Computed values

Compound & Space group & System & Functional & Remark & Result \\
\hline
HF$_{2}$⁻-induced splitting of Y(OH)$_{2}$(H$_{2}$O)-OY(OH)$_{2}$(H$_{2}$O) (Y$_{2}$O$_{3}$ model cluster) at its Y–O bond under aqueous conditions & - & 3 added explicit waters, c(etchant) = 1 mol/L, via initial addition of the new group to the metal & ωB97M-V/SMD//B3LYP-D4 & this method missed its lab check; includes the metal's uptake of water; the metal may hold too few waters; forms with a further bridge, which can be much lower, were left out & ΔG$_{PC}$ relative to isolated reactants (T = 25 °C) -112.2 kJ mol⁻¹ \\
(101)-oriented alpha-cristobalite SiO$_{2}$ with 4.9 Q3 Si-OH surface sites per nm² & - & band of the Zr-O stretch of O bonded to Hf and Zr (mixed with the Hf-O stretch of O bonded to Hf and Zr; one mode per cell) at the reacting site after the step Hf-O-H* + ZrCl4 → Hf-O-ZrCl3* + HCl (earlier: HfCl4 binds at O-H and loses Cl as HCl, then H2O replaces the grafted group's Cl with OH, releasing HCl (three times)), cell area 1.6 nm² & DFT (PBEsol) & such values missed their lab check in r2SCAN+rVV10; the product may have lower forms; less sure, as it couples to atoms that were held & harm. freq. 613 1/cm \\
hydroxylated monoclinic HfO2(-111), with 2.3 terminal OH, 2.3 bridging OH and 2.3 H2O per nm² & - & surface Hf atom (bonded to 6 O, and to O of the adsorbate; 1.9 Å below the adsorbate-free surface's top heavy atom) beside intact adsorbed acetic acid, coverage 0.76 per nm² & HSE06 ΔSCF on r²SCAN+rVV10 geometries & its lab check passed, but had no case like this; at best metastable, as a reacted form is lower; less sure for a transition metal in a compound & Hf 4f7/2 relative binding energy (substrate line set to zero) 0.40 eV \\
aqueous conversion of [Ti(C6H4O2)(OH)(H2O)4]⁺ (pentagonal bipyramidal, singlet, ligand bound by 2 phenolic O) to [Ti(C6H4O2)(OH)(H2O)3]⁺ (octahedral, singlet, ligand bound by 2 phenolic O) & - & balanced by liquid water; ligand, in any protonation state: catecholate & r²SCAN-D4/SMD//B3LYP-D4 with no outer waters & not checked against measurements & ΔG⦵ at 25 °C -8.1 kJ mol⁻¹ \\
SiH$_{3}$(NiPr$_{2}$) adsorbate on a clean In$_{0.5}$Ga$_{0.5}$As(110) substrate & - & not dissociated, surface concentration 0.69E14 cm-2 & rev-vdW-DF2//r²SCAN+rVV10 & the same calculation in r2SCAN+rVV10 missed its lab check; the alloy is an ordered stand-in & adsorbate binding energy E$_{b}$ (more negative = stronger binding) -0.71 eV \\
carbon & Fd$\bar{3}$m, no. 227 & complex formed by a monovacancy and Mg at a substitutional site (VC–MgC), total magnetic moment 1 μB for q = +1 and 0 μB for q = 0 & DFT (r2SCAN) & the spin is unsure; may be a broken-symmetry spin state; such energies were too low in their lab check & vertical emission energy for recombination of a conduction band electron with the defect in charge state +1 4.20 eV; optical ionization energy (vertical) for hole detrapping from charge +1 0.15 eV \\
bare RuAl(110) & - & ordered monolayer of the alkyne C6H10 (R-C≡CH → RCC* + ½ H2, R = butyl) & r²SCAN+rVV10 on rev-vdW-DF2 geometries & not checked against measurements; r2SCAN+rVV10's magnetism here may be an artefact; a small difference, which magnifies errors & ΔE per added molecule (3.19 → 3.99 molecules/nm², ΔE < 0 favorable) -3.3 eV; ΔE per added molecule (3.99 → 5.32 molecules/nm², ΔE < 0 favorable) -1.9 eV \\
a shorted capacitor of polar (Pca21) Hf0.5Zr0.5O2 (001) between Mo(110) electrodes & - & 8 cation planes thick, ordered alloy, bcc Mo strained to fit the film, abrupt single-domain model, polarization counted from cubic fluorite, with Zr in place of all the outermost cations at its top interface, polarized away from the top interface & LDA on r²SCAN+rVV10 geometries & not checked against measurements & top-interface CBO shift from the stoichiometric-interface value 0.22 eV \\
aqueous cleavage of the Si-Si bond of SiH(OSiH3)2-SiH3 (a cluster model of silicon's native oxide) by acid hydrolysis with H3O⁺ & - & 3 additional explicit water molecules, 1 M etchant, direct pathway without adduct formation & r²SCAN-D4/SMD//B3LYP-D4 & this method missed its lab check; the change with temperature is unreliable; probably too high, as the hydronium must stay beside the bond & log10 of the reaction rate per bond in 1/s from the Eyring equation at 80 °C with 1 M etchant -11.0; log10 of the reaction rate per bond in 1/s from the Eyring equation at 160 °C with 1 M etchant -8.5 \\
initially bare Ag(111), after adsorbing 1.2 Br per nm² & - & removal of one surface atom as Ag(g), 0.86 nm² cell & RPBE//r²SCAN+rVV10 & not checked against measurements; an upper bound & removal energy at the easiest site found, with any ligands taken from the surface 2.30 eV \\
Zn(C$_{2}$H$_{5}$)$_{2}$ on acac-precovered Rh(111) (1.9 acac/nm²) & - & 1.57 nm² cell, acac: acetylacetonate & rev-vdW-DF2 & an adsorbed state may be short-lived; only a state on top of the layer, and a chemisorbed one may have been missed; it may split as it lands & net Bader charge of the adsorbate 0.01 e; work function change upon adsorption, ΔΦ 0.15 eV; upper end of the adsorbate's harmonic vibrational spectrum 2989 1/cm \\
GaAs & F-43m & As on Ga's site at the perfect screw dislocation, Burgers vector 1/2⟨110⟩, line along ⟨110⟩, core structure: glide set, reconstructed with a double period, one defect per 16.0 Å of line & HSE06 on r²SCAN geometries & the same calculation in r2SCAN missed its lab check in Si & defect–dislocation binding energy at E$_{F}$ = E$_{V}$ + 0.17 eV, positive for attraction 1.29 eV; defect–dislocation binding energy at E$_{F}$ = E$_{V}$ + 1.16 eV, positive for attraction 2.03 eV \\
copper & Fm$\bar{3}$m, no. 225 & (100) cleavage through a layer of substitutional Ag on Cu sites, Ag coverage 3.92 atoms nm⁻² or 1 per 4 primitive 1×1 cells, no net cell charge, cleavage through a 1.79 Å interlayer gap & r²SCAN+rVV10 on r²SCAN geometries & not checked against measurements & change in the work of rigid separation from the pure host value, per silver atom -0.52 eV; peak cohesive stress in unrelaxed cleavage, approximated by the stress at r2SCAN's peak-stress opening 23.2 GPa; relative change in cohesive strength vs. the pure crystal (estimated at the r2SCAN peak-stress separation) -8.0 % \\
cubic gallium phosphide & - & complex formed by a Si atom occupying a Ga lattice site and a Si atom occupying a Ga lattice site (SiGa–SiGa), charge +1, spin 1/2, about C2v symmetry, nucleus: P with 2 Si at 2.30 to 2.31 Å and 2 Ga at 2.42 Å, 2.3 Å from the atom with the most spin & hybrid DFT (HSE06) & the isotropic part lacks core polarization & smallest-magnitude principal value of the ³¹P hyperfine tensor 705 MHz; ³¹P principal hyperfine coupling constant (intermediate in magnitude) 749 MHz; ³¹P A-tensor principal component of greatest magnitude 792 MHz \\
gas-phase dissociative ionization e⁻ + InMe(NEt2) → InMe + NEt2⁺ (rearranged) + 2 e⁻ & - & - & CCSD(T)//ωB97X-D3(BJ) & not checked against measurements & thermodynamic energy threshold E$_{thr}$ at 0 K 6.21 eV \\
Zr_Zn-doped MgZnO$_{2}$ (Pmc21) at 12.5% site fraction, 2.6×10²¹ Zr/cm³ & - & ordered alloy supercell, periodic charge-neutral doping, pristine r2SCAN lattice constants, SOC not included & TASK on r²SCAN geometries & not checked against measurements; the host is distorted throughout the cell; the valence band edge is ill-defined & centroid of the Zr d resonance in the conduction band with respect to the VBM 6.17 eV; minimum energy E$_{min}$ of the Zr d-derived band in the CB (vs. VBM) 5.17 eV; upper limit of the conduction-band Zr d level above the valence band maximum (VBM) 7.16 eV; Zr d-level occupancy (level in the CB) 0.0 %; Zr site-projected character of the CB-resonant Zr d state 59 % \\
amorphous mixed oxide of indium, gallium and zinc in the atomic proportions 1:3:6 & - & Ga atom (bonded to 4 O; 2.46 Å from the defect) at an O vacancy (charge +2; the missing O was bonded to 1 Ga and 3 Zn; nearest metals Zn at 2.0 Å, Zn at 2.1 Å, Zn at 2.1 Å, Ga at 2.5 Å and Zn at 3.2 Å) & HSE06 on r²SCAN geometries & such values missed their lab check; a learned potential made the glass & ⁷¹Ga quadrupolar coupling constant C_Q 29.1 MHz \\
platinum & Fm$\bar{3}$m, no. 225 & free-standing (111) slab, 1.13 nm thick,, slab of 5 atomic layers, ordered H adlayer (7.5 atoms/nm²) on the top surface & RPBE on rescaled PBEsol geometries & this method missed its lab check on elements' work functions & WF (avg. of top and bottom faces) 5.48 eV \\
gaseous Cr(OAc)3 & - & name: tris(acetato)chromium & G0W0@ωB97X-D3(BJ)//ωB97X-D3(BJ) & not checked against measurements & ionisation energy of occupied level 13, counted from the highest, degenerate levels grouped 14.7 eV; ionisation energy of occupied level 14, counted from the highest, degenerate levels grouped 16.1 eV; ionisation energy of occupied level 15, counted from the highest, degenerate levels grouped 16.2 eV; ionisation energy of occupied level 16, counted from the highest, degenerate levels grouped 16.4 eV; ionisation energy of occupied level 17, counted from the highest, degenerate levels grouped 16.7 eV; ionisation energy of occupied level 18, counted from the highest, degenerate levels grouped 18.6 eV \\
zirconium trialuminide & I4/mmm, no. 139 & D0₂₃ type, shear strain on (001) along [010], other five stress components kept at zero & DFT (PBEsol) & - & shear component of the Cauchy stress at an imposed shear strain of 1.4% 1.24 GPa; shear component of the Cauchy stress at an imposed shear strain of 3.5% 3.09 GPa; shear component of the Cauchy stress at an imposed shear strain of 7% 6.04 GPa; shear component of the Cauchy stress at an imposed shear strain of 10.5% 8.60 GPa; shear component of the Cauchy stress at an imposed shear strain of 14% 10.6 GPa; shear component of the Cauchy stress at an imposed shear strain of 17.5% 12.1 GPa \\
gaseous CoCl(CO)2 & - & name: dicarbonylchlorocobalt & binary-encounter-Bethe (BEB) theory on G0W0 levels//ωB97X-D3(BJ) & not checked against measurements & total electron-impact ionization cross section at the peak 12.8 Å²; incident electron energy at maximum ionization cross section 94 eV \\
hydroxylated monoclinic ZrO$_{2}$($\bar{1}$11) surface (4.5 bridging OH/nm²) & - & surface O atom (bonded to Zr, and to Zr of the adsorbate; 0.6 Å above the adsorbate-free surface's top heavy atom) beside the adsorbed product of the step (O)2Zr(NEtMe)2* + H2O → (O)2Zr(NEtMe)(OH)* + HNEtMe (earlier: Zr(NEtMe)4 binds at O-H and loses NEtMe as HNEtMe, then the grafted group loses NEtMe as HNEtMe to another O-H), θ = 0.75 nm⁻² & r²SCAN on r²SCAN+rVV10 geometries & the product may have lower forms & Bader charge on O in the ground state -1.22 e; Bader charge of O with the core hole (hole charge included) -0.75 e \\
wurtzite BeO & P63mc & As on O's site, neutral, 1 unpaired electron, 1e20 defects/cm³, averaged over directions & PBEsol (partly with r²SCAN force constants) + T-matrix and Boltzmann transport & the same calculation in r2SCAN missed its lab check; leaves out scattering by the defect's spin or reorientation; from a small supercell, whose images affect the defect strongly; rough, as an atom is too loosely held to be harmonic & κ$_{L}$ (300 K, defect mass perturbation only) 188 W m⁻¹ K⁻¹; LTC at 300 K with the defect modelled solely by changes in interatomic force constants 123 W m⁻¹ K⁻¹ \\
an extra K atom in amorphous TaC & - & relaxed from the largest voids, mean over sites & PBEsol on r²SCAN geometries & not checked against measurements; a learned potential made the glass; an estimate, as the glass settled further at some sites; the glass settled further at some sites & E$_{sol}$ vs. bulk K 2.05 eV \\
amorphous oxide of In and Ga in the atomic ratio 1:1 & - & O atom (bonded to 2 In and 1 Ga; 2.61 Å from the defect) at interstitial H (charge -1; as H on metal; nearest metals Ga at 1.5 Å, In at 2.0 Å, In at 2.8 Å, Ga at 3.1 Å and In at 3.5 Å) & LAK on r²SCAN geometries & such values missed their lab check; a learned potential made the glass; usually not the lowest form at this charge & oxygen-17 quadrupolar coupling C_Q 4.00 MHz \\
amorphous oxide of In and Zn in the atomic ratio 5:1 & - & Zn atom (neighbours O at 1.97, 2.02, 2.04 and 2.11 Å; nearest metal In at 3.12 Å), defect-free, melt-quenched sample 5 & LAK ΔSCF on r²SCAN geometries & not checked against measurements; a learned potential made the glass & Zn 2p BE shift vs. mean Zn BE of the defect-free film 0.50 eV \\
titanium monosilicide & Pnma, no. 62 & Ti diffusion via vacancies, self-diffusion, lattice parameters b < c < a, rich limits from the pure elements or spontaneous vacancy formation, competing phases neglected & optB86b-vdW on r²SCAN geometries & the same calculation in r2SCAN missed its lab check; diffusion in real samples may be far faster & activation energy for diffusion including vacancy formation in the titanium-rich limit 6.72 eV; activation energy for diffusion including vacancy formation in the silicon-rich limit 5.18 eV \\
amorphous In-Ga oxide (In:Ga = 1:5) & - & hydroxyl's H at interstitial H (charge -1; with two electrons trapped on metals) & LAK on r²SCAN geometries & such values missed their lab check, which had only other elements; a learned potential made the glass; some sites may ionize in a larger cell; some sites aren't minima in HSE06; most sites include a lasting rearrangement of the glass; most sites are probably less stable than at charge +1 & site-averaged ²H NMR quadrupolar coupling magnitude C_Q (12 sites whose oxygen is bonded to 1 indium and 1 gallium neighbours) 0.243 MHz; site-averaged ²H NMR quadrupolar coupling magnitude C_Q (3 sites whose oxygen is bonded to 1 indium and 2 gallium neighbours) 0.283 MHz \\
cubic gallium antimonide & - & H in an interstitial position (H$_{\mathrm{i}}$), charge +1, atom: Ga with 1 H at 1.81 Å and 3 Sb at 2.62 Å, 1.8 Å from the defect & HSE06 ΔSCF on r²SCAN geometries & such values missed their lab check, which had only other elements; one k-point can split like atoms by about 0.3 eV & Ga 2p binding energy shift with respect to the pristine bulk 0.63 eV \\
an extra N atom in amorphous Ir45Ta55 & - & in one cell, at the most stable site, with nearby atoms Ta 2.08, Ta 2.12, Ta 2.18, Ta 2.23, Ta 2.31, Ta 2.48 Å away, without zero-point energy & RPBE on rescaled r²SCAN geometries & not checked against measurements; a learned potential made the glass & incorporation energy per atom at the most stable site (N$_{2}$ gas reference) -2.12 eV \\
lone Hf adatom at an A-type step edge on the Hf(0001) surface & - & - & transition-state theory on PBEsol & the same calculation in r2SCAN+rVV10 missed its lab check on barriers; the search for paths was incomplete; the prefactor is assumed, and may be tenfold off & rate constant k(25 °C) per path for descent of the step by the exchange mechanism 99 s⁻¹; rate constant k(100 °C) per path for descent of the step by the exchange mechanism 10000 s⁻¹; rate constant k(250 °C) per path for descent of the step by the exchange mechanism 2e+06 s⁻¹; rate constant k(400 °C) per path for descent of the step by the exchange mechanism 3.7e+07 s⁻¹ \\
ZrO$_{2}$ on Al$_{2}$O$_{3}$ (both amorphous) & - & Zr atom (bonded to 6 O at 2.05 to 2.60 Å; 2.1 Å from the defect's centre; 1.6 Å into the amorphous ZrO2 from the interface) at an O vacancy (charge 0; 1.8 Å into the amorphous ZrO2 from the interface) in a stack & HSE06 ΔSCF & atoms' shifts narrowly missed their lab check; one small model of the interface & Zr 3d core-level shift (CLS) referenced to the same atom in the defect-free cell -1.59 eV \\